Relaxed structures from a DFT study of acac adsorbed on Al/Cu-terminated η2-CuAl(001) (axes b < c < a)

They can include metastable forms and reference structures, such as a clean host or a free molecule. Learned potentials proposed many of the starting structures, and made any amorphous part.

A slab (Al60C5Cu55H7O2), relaxed in rev-vdW-DF2 with the first 80 atoms held:
129
Lattice="11.861 0 0 -5.7262 10.3872 0 0 0 30" pbc="T T F"
Al 3.222 1.439 6
Cu 5.719 1.651 6.026
Al -0.295 3.516 6
Cu 2.202 3.728 6.026
Al 8.048 5.594 6
Cu -1.315 5.806 6.026
Al 4.531 7.671 6
Cu 7.028 7.883 6.026
Al 1.013 9.749 6
Cu 3.511 9.961 6.026
Al 8.217 1.863 6.053
Al 4.699 3.94 6.053
Al 1.182 6.018 6.053
Al -2.335 8.095 6.053
Al 6.008 10.173 6.053
Cu 1.074 1.818 7.314
Cu 9.417 3.895 7.314
Cu 5.9 5.973 7.314
Cu 2.382 8.05 7.314
Cu -1.135 10.128 7.314
Cu 10.333 1.429 7.399
Cu 6.815 3.507 7.399
Cu 3.298 5.584 7.399
Cu -0.219 7.662 7.399
Cu -3.737 9.739 7.399
Al 5.745 1.694 8.638
Al 2.228 3.772 8.638
Al -1.29 5.849 8.638
Al 7.054 7.926 8.638
Al 3.536 10.004 8.638
Al 2.954 0.985 8.86
Al -0.563 3.063 8.86
Al 7.78 5.14 8.86
Al 4.263 7.217 8.86
Al 0.745 9.295 8.86
Al 0.163 0.276 9.083
Al 8.507 2.353 9.083
Al 4.989 4.431 9.083
Al 1.472 6.508 9.083
Al -2.046 8.586 9.083
Cu 7.436 0.541 10.321
Cu 3.919 2.618 10.321
Cu 0.401 4.696 10.321
Cu -3.116 6.773 10.321
Cu 5.227 8.851 10.321
Cu 4.834 0.152 10.406
Cu 1.317 2.229 10.406
Cu -2.201 4.307 10.406
Cu 6.143 6.384 10.406
Cu 2.625 8.462 10.406
Al 9.552 0.107 11.668
Cu 0.189 0.319 11.694
Al 2.686 0.531 11.72
Al 6.035 2.185 11.668
Cu 8.532 2.397 11.694
Al -0.832 2.608 11.72
Al 2.517 4.262 11.668
Cu 5.015 4.474 11.694
Al 7.512 4.686 11.72
Al -1 6.34 11.668
Cu 1.497 6.551 11.694
Al 3.995 6.763 11.72
Al -4.518 8.417 11.668
Cu -2.02 8.629 11.694
Al 0.477 8.841 11.72
Cu 7.404 0.486 12.982
Cu 3.886 2.564 12.982
Cu 0.369 4.641 12.982
Cu -3.148 6.718 12.982
Cu 5.195 8.796 12.982
Cu 4.802 0.097 13.067
Cu 1.284 2.175 13.067
Cu -2.233 4.252 13.067
Cu 6.111 6.33 13.067
Cu 2.593 8.407 13.067
Al 0.214 0.362 14.305
Al 8.557 2.44 14.305
Al 5.04 4.517 14.305
Al 1.523 6.595 14.305
Al -1.995 8.672 14.305
Al 5.779 1.773 14.53
Al 7.106 7.994 14.53
Al 3.572 10.064 14.53
Al 2.263 3.812 14.578
Al -1.271 5.9 14.578
Al -0.554 3.078 14.678
Al 4.292 7.268 14.744
Al 0.775 9.345 14.744
Al 3.006 1.026 14.755
Al 7.79 5.205 14.755
Cu 10.244 1.278 16.055
Cu 6.743 3.371 16.064
Cu 0.653 5.123 16.104
Cu 3.19 5.479 16.068
Cu -0.259 7.516 16.068
Cu -3.821 9.61 16.064
Cu 7.696 0.987 16.177
Cu 4.144 3.103 16.231
Cu -2.8 7.204 16.231
Cu 5.493 9.294 16.177
Al 0.603 1.033 17.114
Al 8.957 3.104 17.114
Cu -0.478 3.208 17.119
Al 5.432 5.177 17.06
Al -1.606 9.333 17.06
Cu 4.353 7.377 17.244
Cu 0.842 9.451 17.244
Cu 3.035 1.18 17.254
Al 5.514 1.331 17.308
Cu 7.912 5.305 17.254
Al 6.847 7.548 17.308
Al 3.283 9.576 17.279
Al 1.849 7.147 17.404
Al 1.979 3.5 17.544
Al -1.408 5.5 17.544
O 1.963 4.25 19.21
O -0.744 5.848 19.21
C 2.335 5.411 19.65
C 0.094 6.735 19.65
H 4.412 4.874 19.721
C 1.517 6.585 19.665
H -1.379 8.294 19.72
H 2.02 7.437 20.13
C 3.684 5.468 20.299
C -0.508 7.944 20.299
H 4.06 6.491 20.426
H 0.207 8.766 20.426
H 3.609 4.988 21.293
H -0.892 7.646 21.292

A slab (Al60C5Cu55H7O2), relaxed in rev-vdW-DF2 with the first 80 atoms held:
129
Lattice="11.861 0 0 -5.7262 10.3872 0 0 0 30" pbc="T T F"
Al 3.222 1.439 6
Cu 5.719 1.651 6.026
Al -0.295 3.516 6
Cu 2.202 3.728 6.026
Al 8.048 5.594 6
Cu -1.315 5.806 6.026
Al 4.531 7.671 6
Cu 7.028 7.883 6.026
Al 1.013 9.749 6
Cu 3.511 9.961 6.026
Al 8.217 1.863 6.053
Al 4.699 3.94 6.053
Al 1.182 6.018 6.053
Al -2.335 8.095 6.053
Al 6.008 10.173 6.053
Cu 1.074 1.818 7.314
Cu 9.417 3.895 7.314
Cu 5.9 5.973 7.314
Cu 2.382 8.05 7.314
Cu -1.135 10.128 7.314
Cu 10.333 1.429 7.399
Cu 6.815 3.507 7.399
Cu 3.298 5.584 7.399
Cu -0.219 7.662 7.399
Cu -3.737 9.739 7.399
Al 5.745 1.694 8.638
Al 2.228 3.772 8.638
Al -1.29 5.849 8.638
Al 7.054 7.926 8.638
Al 3.536 10.004 8.638
Al 2.954 0.985 8.86
Al -0.563 3.063 8.86
Al 7.78 5.14 8.86
Al 4.263 7.217 8.86
Al 0.745 9.295 8.86
Al 0.163 0.276 9.083
Al 8.507 2.353 9.083
Al 4.989 4.431 9.083
Al 1.472 6.508 9.083
Al -2.046 8.586 9.083
Cu 7.436 0.541 10.321
Cu 3.919 2.618 10.321
Cu 0.401 4.696 10.321
Cu -3.116 6.773 10.321
Cu 5.227 8.851 10.321
Cu 4.834 0.152 10.406
Cu 1.317 2.229 10.406
Cu -2.201 4.307 10.406
Cu 6.143 6.384 10.406
Cu 2.625 8.462 10.406
Al 9.552 0.107 11.668
Cu 0.189 0.319 11.694
Al 2.686 0.531 11.72
Al 6.035 2.185 11.668
Cu 8.532 2.397 11.694
Al -0.832 2.608 11.72
Al 2.517 4.262 11.668
Cu 5.015 4.474 11.694
Al 7.512 4.686 11.72
Al -1 6.34 11.668
Cu 1.497 6.551 11.694
Al 3.995 6.763 11.72
Al -4.518 8.417 11.668
Cu -2.02 8.629 11.694
Al 0.477 8.841 11.72
Cu 7.404 0.486 12.982
Cu 3.886 2.564 12.982
Cu 0.369 4.641 12.982
Cu -3.148 6.718 12.982
Cu 5.195 8.796 12.982
Cu 4.802 0.097 13.067
Cu 1.284 2.175 13.067
Cu -2.233 4.252 13.067
Cu 6.111 6.33 13.067
Cu 2.593 8.407 13.067
Al 0.214 0.362 14.305
Al 8.557 2.44 14.305
Al 5.04 4.517 14.305
Al 1.523 6.595 14.305
Al -1.995 8.672 14.305
Al 5.79 1.771 14.528
Al 2.265 3.837 14.529
Al -1.252 5.913 14.532
Al 7.088 7.994 14.532
Al 3.571 10.052 14.565
Al -0.536 3.106 14.739
Al 7.807 5.181 14.743
Al 4.307 7.248 14.734
Al 0.747 9.35 14.736
Al 2.984 1.037 14.757
Cu 7.708 0.952 16.135
Cu 10.223 1.317 16.068
Cu 6.774 3.351 16.091
Cu 3.215 5.447 16.064
Cu -0.298 7.52 16.069
Cu -3.823 9.607 16.064
Cu 4.185 3.052 16.176
Cu 0.664 5.147 16.179
Cu -2.858 7.215 16.171
Cu 5.461 9.308 16.188
Al 0.563 0.99 17.117
Al 5.421 5.147 17.091
Al 1.926 7.274 17.105
Al -1.618 9.305 17.108
Cu -0.475 3.218 17.224
Cu 7.867 5.297 17.231
Cu 4.362 7.379 17.22
Cu 0.849 9.455 17.226
Cu 3.042 1.141 17.262
Al 5.535 1.297 17.293
Al 1.995 3.384 17.295
Al -1.554 5.406 17.267
Al 6.821 7.558 17.304
Al 8.874 2.964 17.449
Al 3.368 9.716 17.54
O 8.658 2.375 19.14
O 3.585 10.09 19.297
H 6.383 3.582 19.852
C 7.917 2.14 20.161
C 2.901 10.146 20.393
H 2.354 8.105 20.599
C 7.064 3.266 20.662
C 7.924 0.894 20.812
H 7.699 4.138 20.885
C 2.861 8.883 21.198
H 3.886 8.524 21.372
H 6.478 2.992 21.547
H 7.34 0.808 21.727
H 2.34 9.003 22.155

A slab (Al60C5Cu55H7O2), relaxed in rev-vdW-DF2 with the first 80 atoms held:
129
Lattice="11.861 0 0 -5.7262 10.3872 0 0 0 30" pbc="T T F"
Al 3.222 1.439 6
Cu 5.719 1.651 6.026
Al -0.295 3.516 6
Cu 2.202 3.728 6.026
Al 8.048 5.594 6
Cu -1.315 5.806 6.026
Al 4.531 7.671 6
Cu 7.028 7.883 6.026
Al 1.013 9.749 6
Cu 3.511 9.961 6.026
Al 8.217 1.863 6.053
Al 4.699 3.94 6.053
Al 1.182 6.018 6.053
Al -2.335 8.095 6.053
Al 6.008 10.173 6.053
Cu 1.074 1.818 7.314
Cu 9.417 3.895 7.314
Cu 5.9 5.973 7.314
Cu 2.382 8.05 7.314
Cu -1.135 10.128 7.314
Cu 10.333 1.429 7.399
Cu 6.815 3.507 7.399
Cu 3.298 5.584 7.399
Cu -0.219 7.662 7.399
Cu -3.737 9.739 7.399
Al 5.745 1.694 8.638
Al 2.228 3.772 8.638
Al -1.29 5.849 8.638
Al 7.054 7.926 8.638
Al 3.536 10.004 8.638
Al 2.954 0.985 8.86
Al -0.563 3.063 8.86
Al 7.78 5.14 8.86
Al 4.263 7.217 8.86
Al 0.745 9.295 8.86
Al 0.163 0.276 9.083
Al 8.507 2.353 9.083
Al 4.989 4.431 9.083
Al 1.472 6.508 9.083
Al -2.046 8.586 9.083
Cu 7.436 0.541 10.321
Cu 3.919 2.618 10.321
Cu 0.401 4.696 10.321
Cu -3.116 6.773 10.321
Cu 5.227 8.851 10.321
Cu 4.834 0.152 10.406
Cu 1.317 2.229 10.406
Cu -2.201 4.307 10.406
Cu 6.143 6.384 10.406
Cu 2.625 8.462 10.406
Al 9.552 0.107 11.668
Cu 0.189 0.319 11.694
Al 2.686 0.531 11.72
Al 6.035 2.185 11.668
Cu 8.532 2.397 11.694
Al -0.832 2.608 11.72
Al 2.517 4.262 11.668
Cu 5.015 4.474 11.694
Al 7.512 4.686 11.72
Al -1 6.34 11.668
Cu 1.497 6.551 11.694
Al 3.995 6.763 11.72
Al -4.518 8.417 11.668
Cu -2.02 8.629 11.694
Al 0.477 8.841 11.72
Cu 7.404 0.486 12.982
Cu 3.886 2.564 12.982
Cu 0.369 4.641 12.982
Cu -3.148 6.718 12.982
Cu 5.195 8.796 12.982
Cu 4.802 0.097 13.067
Cu 1.284 2.175 13.067
Cu -2.233 4.252 13.067
Cu 6.111 6.33 13.067
Cu 2.593 8.407 13.067
Al 0.214 0.362 14.305
Al 8.557 2.44 14.305
Al 5.04 4.517 14.305
Al 1.523 6.595 14.305
Al -1.995 8.672 14.305
Al 5.785 1.76 14.529
Al 2.273 3.847 14.528
Al 7.096 7.991 14.529
Al 3.577 10.073 14.525
Al -1.264 5.903 14.566
Al -0.518 3.088 14.734
Al 7.785 5.192 14.737
Al 4.282 7.26 14.739
Al 0.773 9.341 14.744
Al 2.986 1.037 14.758
Cu 10.245 1.291 16.069
Cu 6.736 3.365 16.067
Cu 0.632 5.13 16.138
Cu 3.182 5.471 16.087
Cu -0.259 7.51 16.066
Cu -3.813 9.6 16.066
Cu 7.7 0.982 16.18
Cu 4.17 3.059 16.173
Cu -2.831 7.196 16.183
Cu 5.487 9.289 16.169
Al 0.587 0.999 17.108
Al 8.952 3.108 17.125
Al 5.399 5.142 17.108
Al -1.606 9.297 17.092
Cu -0.473 3.222 17.224
Cu 7.872 5.298 17.227
Cu 4.355 7.363 17.224
Cu 0.839 9.433 17.238
Al 3.27 9.546 17.25
Cu 3.046 1.145 17.264
Al 5.52 1.303 17.299
Al 1.989 3.413 17.305
Al 6.833 7.535 17.289
Al -1.471 5.526 17.517
Al 1.816 7.074 17.481
O -1.009 6.062 19.169
O 1.686 6.693 19.255
H -3.078 7.607 19.903
C -1.11 6.851 20.179
C 1.345 7.274 20.358
H 3.002 8.586 20.574
C -2.486 7.124 20.702
C 0.02 7.417 20.79
H -2.995 6.174 20.925
C 2.476 7.822 21.174
H 3.208 7.022 21.366
H -2.481 7.766 21.59
H -0.144 7.986 21.704
H 2.146 8.26 22.122

A slab (Al60C5Cu55H7O2), relaxed in rev-vdW-DF2 with the first 80 atoms held:
129
Lattice="11.861 0 0 -5.7262 10.3872 0 0 0 30" pbc="T T F"
Al 3.222 1.439 6
Cu 5.719 1.651 6.026
Al -0.295 3.516 6
Cu 2.202 3.728 6.026
Al 8.048 5.594 6
Cu -1.315 5.806 6.026
Al 4.531 7.671 6
Cu 7.028 7.883 6.026
Al 1.013 9.749 6
Cu 3.511 9.961 6.026
Al 8.217 1.863 6.053
Al 4.699 3.94 6.053
Al 1.182 6.018 6.053
Al -2.335 8.095 6.053
Al 6.008 10.173 6.053
Cu 1.074 1.818 7.314
Cu 9.417 3.895 7.314
Cu 5.9 5.973 7.314
Cu 2.382 8.05 7.314
Cu -1.135 10.128 7.314
Cu 10.333 1.429 7.399
Cu 6.815 3.507 7.399
Cu 3.298 5.584 7.399
Cu -0.219 7.662 7.399
Cu -3.737 9.739 7.399
Al 5.745 1.694 8.638
Al 2.228 3.772 8.638
Al -1.29 5.849 8.638
Al 7.054 7.926 8.638
Al 3.536 10.004 8.638
Al 2.954 0.985 8.86
Al -0.563 3.063 8.86
Al 7.78 5.14 8.86
Al 4.263 7.217 8.86
Al 0.745 9.295 8.86
Al 0.163 0.276 9.083
Al 8.507 2.353 9.083
Al 4.989 4.431 9.083
Al 1.472 6.508 9.083
Al -2.046 8.586 9.083
Cu 7.436 0.541 10.321
Cu 3.919 2.618 10.321
Cu 0.401 4.696 10.321
Cu -3.116 6.773 10.321
Cu 5.227 8.851 10.321
Cu 4.834 0.152 10.406
Cu 1.317 2.229 10.406
Cu -2.201 4.307 10.406
Cu 6.143 6.384 10.406
Cu 2.625 8.462 10.406
Al 9.552 0.107 11.668
Cu 0.189 0.319 11.694
Al 2.686 0.531 11.72
Al 6.035 2.185 11.668
Cu 8.532 2.397 11.694
Al -0.832 2.608 11.72
Al 2.517 4.262 11.668
Cu 5.015 4.474 11.694
Al 7.512 4.686 11.72
Al -1 6.34 11.668
Cu 1.497 6.551 11.694
Al 3.995 6.763 11.72
Al -4.518 8.417 11.668
Cu -2.02 8.629 11.694
Al 0.477 8.841 11.72
Cu 7.404 0.486 12.982
Cu 3.886 2.564 12.982
Cu 0.369 4.641 12.982
Cu -3.148 6.718 12.982
Cu 5.195 8.796 12.982
Cu 4.802 0.097 13.067
Cu 1.284 2.175 13.067
Cu -2.233 4.252 13.067
Cu 6.111 6.33 13.067
Cu 2.593 8.407 13.067
Al 0.214 0.362 14.305
Al 8.557 2.44 14.305
Al 5.04 4.517 14.305
Al 1.523 6.595 14.305
Al -1.995 8.672 14.305
Al 5.783 1.759 14.532
Al 2.263 3.84 14.532
Al 7.099 8.002 14.53
Al 3.574 10.07 14.53
Al -1.255 5.897 14.565
Al 2.981 1.026 14.743
Al -0.519 3.093 14.734
Al 7.782 5.196 14.738
Al 0.773 9.339 14.738
Al 4.293 7.27 14.756
Cu 10.251 1.291 16.064
Cu 6.739 3.365 16.07
Cu 3.213 5.451 16.064
Cu -2.842 7.185 16.137
Cu -0.327 7.549 16.065
Cu -3.777 9.583 16.093
Cu 7.7 0.993 16.179
Cu 4.179 3.06 16.172
Cu 0.636 5.152 16.185
Cu 5.495 9.284 16.176
Al 0.596 0.99 17.094
Al 8.963 3.119 17.106
Al 5.419 5.151 17.107
Al 1.873 7.222 17.116
Cu 3.042 1.142 17.233
Cu -0.463 3.223 17.22
Cu 7.887 5.301 17.23
Cu 0.837 9.45 17.222
Al 5.482 1.251 17.267
Al 1.996 3.402 17.304
Cu 4.353 7.373 17.262
Al 6.847 7.531 17.296
Al 3.305 9.616 17.295
Al -1.675 9.196 17.446
Al -1.455 5.56 17.54
O -1.873 8.606 19.136
O -1.212 5.942 19.29
H -4.1 9.834 19.962
C -2.556 8.387 20.2
C -1.847 6.005 20.414
H 9.477 3.965 20.655
C -3.373 9.525 20.734
H 3.005 0.008 20.908
C -2.521 7.147 20.861
C -1.853 4.746 21.227
H -0.821 4.389 21.36
H -3.906 9.267 21.657
H -3.059 7.071 21.805
H -2.333 4.872 22.204

A slab (Al60C5Cu55H7O2), relaxed in rev-vdW-DF2 with the first 80 atoms held:
129
Lattice="11.861 0 0 -5.7262 10.3872 0 0 0 30" pbc="T T F"
Al 3.222 1.439 6
Cu 5.719 1.651 6.026
Al -0.295 3.516 6
Cu 2.202 3.728 6.026
Al 8.048 5.594 6
Cu -1.315 5.806 6.026
Al 4.531 7.671 6
Cu 7.028 7.883 6.026
Al 1.013 9.749 6
Cu 3.511 9.961 6.026
Al 8.217 1.863 6.053
Al 4.699 3.94 6.053
Al 1.182 6.018 6.053
Al -2.335 8.095 6.053
Al 6.008 10.173 6.053
Cu 1.074 1.818 7.314
Cu 9.417 3.895 7.314
Cu 5.9 5.973 7.314
Cu 2.382 8.05 7.314
Cu -1.135 10.128 7.314
Cu 10.333 1.429 7.399
Cu 6.815 3.507 7.399
Cu 3.298 5.584 7.399
Cu -0.219 7.662 7.399
Cu -3.737 9.739 7.399
Al 5.745 1.694 8.638
Al 2.228 3.772 8.638
Al -1.29 5.849 8.638
Al 7.054 7.926 8.638
Al 3.536 10.004 8.638
Al 2.954 0.985 8.86
Al -0.563 3.063 8.86
Al 7.78 5.14 8.86
Al 4.263 7.217 8.86
Al 0.745 9.295 8.86
Al 0.163 0.276 9.083
Al 8.507 2.353 9.083
Al 4.989 4.431 9.083
Al 1.472 6.508 9.083
Al -2.046 8.586 9.083
Cu 7.436 0.541 10.321
Cu 3.919 2.618 10.321
Cu 0.401 4.696 10.321
Cu -3.116 6.773 10.321
Cu 5.227 8.851 10.321
Cu 4.834 0.152 10.406
Cu 1.317 2.229 10.406
Cu -2.201 4.307 10.406
Cu 6.143 6.384 10.406
Cu 2.625 8.462 10.406
Al 9.552 0.107 11.668
Cu 0.189 0.319 11.694
Al 2.686 0.531 11.72
Al 6.035 2.185 11.668
Cu 8.532 2.397 11.694
Al -0.832 2.608 11.72
Al 2.517 4.262 11.668
Cu 5.015 4.474 11.694
Al 7.512 4.686 11.72
Al -1 6.34 11.668
Cu 1.497 6.551 11.694
Al 3.995 6.763 11.72
Al -4.518 8.417 11.668
Cu -2.02 8.629 11.694
Al 0.477 8.841 11.72
Cu 7.404 0.486 12.982
Cu 3.886 2.564 12.982
Cu 0.369 4.641 12.982
Cu -3.148 6.718 12.982
Cu 5.195 8.796 12.982
Cu 4.802 0.097 13.067
Cu 1.284 2.175 13.067
Cu -2.233 4.252 13.067
Cu 6.111 6.33 13.067
Cu 2.593 8.407 13.067
Al 0.214 0.362 14.305
Al 8.557 2.44 14.305
Al 5.04 4.517 14.305
Al 1.523 6.595 14.305
Al -1.995 8.672 14.305
Al 5.787 1.773 14.524
Al -1.237 5.934 14.512
Al 7.111 8.007 14.493
Al 3.571 10.082 14.506
Al 2.256 3.813 14.561
Al 3.004 1.012 14.744
Al -0.563 3.11 14.724
Al 7.8 5.183 14.746
Al 4.304 7.285 14.799
Al 0.775 9.33 14.758
Cu 3.23 5.452 15.994
Cu 10.245 1.275 16.064
Cu 6.689 3.379 16.096
Cu 0.682 5.1 16.14
Cu -0.265 7.489 16.107
Cu -3.825 9.595 16.067
Cu 7.677 0.956 16.157
Cu 4.144 3.058 16.158
Cu -2.854 7.198 16.152
Cu 5.48 9.278 16.152
Al 0.61 1.031 17.112
Al 8.901 3.051 17.105
Al -1.62 9.289 17.102
Cu 3.043 1.15 17.242
Cu -0.486 3.21 17.193
Cu 7.836 5.276 17.237
Al -1.528 5.439 17.25
Al 6.784 7.46 17.195
Al 3.277 9.544 17.238
Al 5.511 1.302 17.298
Cu 4.357 7.347 17.34
Cu 0.848 9.394 17.269
Al 1.886 7.045 17.421
Al 2.066 3.476 17.549
Al 5.292 5.003 17.479
O 4.676 5.078 19.147
O 2.003 4.135 19.213
C 4.141 6.354 19.277
C 2.675 6.417 19.532
C 1.779 5.35 19.655
H -0.355 5.126 19.77
H 5.99 7.206 20.033
H 2.36 7.33 20.05
C 4.92 7.188 20.288
H 4.554 8.223 20.347
C 0.475 5.532 20.376
H 0.273 6.58 20.634
H 0.503 4.934 21.302
H 4.822 6.717 21.285
